First-principles data

r2SCAN predicts that tetragonal Ti4Pt4SnSi3 (I-42m) has a calculated VBM–CBM gap of 1.06 eV.

PBEsol predicts that Au3TeSe3Br (R3m) (remark: doubtful: it relaxed to a cell whose proportions differ from the given one's by over 8%) has a mh* (harmonic average over directions) of 0.986 m₀ and a maximum zone-centre phonon frequency ω_max of the modelled cell of 213.3 cm-1.

r2SCAN gives Sc3Ag2Zn (P4/mmm) an elastic stiffness coefficient c33 of 115.1 GPa, an elastic stiffness coefficient c44 of 55.88 GPa, an isotropic Poisson ratio (VRH) of 0.302, a polycrystalline longitudinal sound velocity of 4.842 km s⁻¹, a transverse elastic wave velocity in the polycrystal of 2.579 km s⁻¹ and a Debye temperature derived from elastic moduli of 319.1 K.

r2SCAN+rVV10 predicts that tetragonal YRuSi (P4/nmm) has a volume per atom of 19.0 Å3/atom.

PBE0 predicts that Ga5Al2P3Sb4 (R3m) (at 1.5 GPa) has a calculated direct band gap of 0.814 eV.

PET-OMat-S (machine-learned potential) predicts that tetragonal La2AlCd (P4/mmm) has a minimum optical phonon frequency ω_min at the Γ point (imaginary modes negative) of 77.09 cm-1.

r2SCAN predicts that NbPd2 (Immm) (-1% biaxial strain in the (100) plane) (remark: without LO-TO splitting) has a highest-frequency Γ mode without LO–TO splitting of 204 cm-1.

r2SCAN predicts that cubic Sc6Al2CN (Fm-3m) (uniaxial ε_[111] = +2.4%, ε⊥ = 0) has an average distance from each atom to its closest neighbor of 2.420 Å, a shortest Sc–X distance (X in the first shell) of 2.236 Å and a longest Sc bond length in the first coordination shell of 2.251 Å.

TM predicts that Ac2AlInTe4 (Pm) has a calculated VBM–CBM gap of 1.02 eV.

PBEsol predicts that monoclinic CsRbH2Se2 (Pm) has a minimum optical phonon frequency ω_min at the Γ point (imaginary modes negative) of 19.36 cm-1, an average high-frequency dielectric constant of 3.198 and an orientationally averaged refractive index in the long-wavelength limit of 1.788.

vdW-DF-cx predicts that tetragonal Ir3Ga (P4/mmm) (remark: without LO-TO splitting) has a highest-frequency Γ mode without LO–TO splitting of 214 cm-1.

HSE06 gives SrCdO2 (R-3m) a calculated direct band gap of 3.553 eV.